Simulation summary

CsCl-type YZn by LDA -> density of states within about 0.2 eV of the Fermi energy 1.162 states/eV per atom, mean Fermi velocity ⟨v$_{F}$⟩ 2.783 10⁵ m/s
Ta3CrSe8, sheet by PBEsol -> density of states within about 0.2 eV of the Fermi energy 0.295 states/eV per atom, spin polarisation near the Fermi level -37.60 %
Si$_{5}$C$_{3}$Ge$_{2}$ in I$\bar{4}$m2, tetragonal, at 3 GPa by LDA -> density of states within about 0.2 eV of the Fermi energy 0.159 states/eV per atom
ordered In$_{0.5}$Al$_{0.5}$As in P$\bar{3}$m1, trigonal, on the lattice of GaAlAs2 by r2SCAN+D3(BJ) -> density of states within about 0.2 eV of the Fermi energy 0.236 states/eV per atom, mean Fermi velocity ⟨v$_{F}$⟩ 6.591 10⁵ m/s
PtAlPb in Imma, orthorhombic by PBE -> density of states within about 0.2 eV of the Fermi energy 0.251 states/eV per atom
ordered Hf$_{0.6}$Zr$_{0.4}$N in R$\bar{3}$m, rhombohedral by LDA -> density of states within about 0.2 eV of the Fermi energy 0.328 states/eV per atom
La$_{2}$MnFeO$_{6}$ in P4/mmm, tetragonal by PBE -> density of states within about 0.2 eV of the Fermi energy 0.310 states/eV per atom, spin polarisation near the Fermi level -42.88 %, maximum local spin moment 3.239 μB
ordered Ta$_{0.5}$Nb$_{0.5}$Al$_{3}$ in P4/mmm, tetragonal by PBEsol -> density of states within about 0.2 eV of the Fermi energy 0.132 states/eV per atom
SrBaRhO$_{4}$ in I4mm, tetragonal, -2.4% biaxial strain in the (001) plane by PBEsol (remark: doubtful) -> density of states within about 0.2 eV of the Fermi energy 0.509 states/eV per atom, spin polarisation near the Fermi level -19.78 %, maximum local spin moment 0.406 μB
NiAgCu2 in R3m by PBEsol -> density of states within about 0.2 eV of the Fermi energy 0.542 states/eV per atom, mean Fermi velocity ⟨v$_{F}$⟩ 5.357 10⁵ m/s, direction-averaged ω$_{p}$ 6.067 eV, ab-plane unscreened plasma frequency 6.198 eV, Drude plasma energy ħω_p along the c axis 5.797 eV, ⟨ρλ⟩ (orientational average) 8.039 10⁻¹⁶ Ω m²
LaAgZn in P-6m2 by PBE -> density of states within about 0.2 eV of the Fermi energy 0.766 states/eV per atom, mean Fermi velocity ⟨v$_{F}$⟩ 3.933 10⁵ m/s
Co$_{3}$PdSi$_{4}$ in R3, rhombohedral by PBEsol -> density of states within about 0.2 eV of the Fermi energy 0.434 states/eV per atom
BaPb in Cmcm by PBEsol -> density of states within about 0.2 eV of the Fermi energy 0.430 states/eV per atom
TiTaC$_{2}$ in R$\bar{3}$m, rhombohedral, on the lattice of ZrTaC2 by r2SCAN -> density of states within about 0.2 eV of the Fermi energy 0.323 states/eV per atom, mean Fermi velocity ⟨v$_{F}$⟩ 6.496 10⁵ m/s
B1 indium nitride by rev-vdW-DF2 -> density of states within about 0.2 eV of the Fermi energy 0.027 states/eV per atom, Voigt–Reuss–Hill shear modulus 98.47 GPa, polycrystalline Young's modulus (Hill) 245.5 GPa, energy difference ΔE with respect to the wurtzite phase 176.1 meV/atom, Hill-averaged Poisson ratio 0.246, polycrystalline longitudinal sound velocity 5.985 km/s
Pt$_{2}$Si$_{3}$ in P6$_{3}$/mmc, hexagonal, -2.25% biaxial strain in the (0001) plane by LAK -> density of states within about 0.2 eV of the Fermi energy 0.251 states/eV per atom
AgCo$_{2}$Sn in F$\bar{4}$3m, cubic by RPBE -> density of states within about 0.2 eV of the Fermi energy 1.319 states/eV per atom, mean Fermi velocity ⟨v$_{F}$⟩ 2.175 10⁵ m/s, spin polarisation near the Fermi level -72.49 %, maximum local spin moment 1.657 μB
Co$_{3}$NiGe$_{4}$ in R3, rhombohedral, -1.6% biaxial strain in the (0001) plane by PBEsol (remark: doubtful: the k-mesh, or the interpolation on it, may be too coarse) -> density of states within about 0.2 eV of the Fermi energy 0.438 states/eV per atom
LiTl in Fd$\bar{3}$m, cubic by PBEsol -> density of states within about 0.2 eV of the Fermi energy 0.295 states/eV per atom, mean Fermi velocity ⟨v$_{F}$⟩ 6.498 10⁵ m/s, second-order elastic constant C$_{11}$ 29.45 GPa, second-order elastic constant C$_{12}$ 34.39 GPa, second-order elastic constant C$_{44}$ 15.56 GPa
RuNiSi$_{4}$ in R$\bar{3}$m, rhombohedral, at 6 GPa by SCAN -> density of states within about 0.2 eV of the Fermi energy 0.309 states/eV per atom
NaAgB$_{2}$Te$_{4}$ in I422, tetragonal by PBE+D3(BJ) (remark: doubtful) -> density of states within about 0.2 eV of the Fermi energy 0.086 states/eV per atom
SnSi3Ge4 in Cm, -0.75% biaxial strain in the (100) plane by GFN1-xTB (tight binding) -> density of states within about 0.2 eV of the Fermi energy 0.073 states/eV per atom
ZnLi in Pm$\bar{3}$m, cubic by WC+SOC -> density of states within about 0.2 eV of the Fermi energy 0.306 states/eV per atom, mean Fermi velocity ⟨v$_{F}$⟩ 10.57 10⁵ m/s
ordered W$_{0.5}$Mo$_{0.5}$ in R$\bar{3}$m, rhombohedral by PBE -> density of states within about 0.2 eV of the Fermi energy 0.775 states/eV per atom, mean Fermi velocity ⟨v$_{F}$⟩ 6.679 10⁵ m/s, total-energy difference E − E_Cmmm 387.1 meV/atom